When Ba₃MoOSe₄ (space group P1̄, no. 2) is calculated with r2SCAN meta-GGA, the volume is 30.8 Å³ per atom.
We ran r2SCAN meta-GGA on SrCu₂F₆ (space group Pnma, no. 62) and found that its volume is 13.4 Å³ per atom.
We ran r2SCAN+U+rVV10 on MnInO(AsO₄) (space group P1̄, no. 2) and found that its volume is 12.6 Å³ per atom.
When CoVWN₄ (space group Imm2, no. 44) is calculated with r2SCAN meta-GGA, the volume is 10.7 Å³ per atom.